Simulation summary

compound; space group; functional; formation energy per atom [eV per atom]
HfNi5Al4; P4/mmm; r²SCAN; -0.6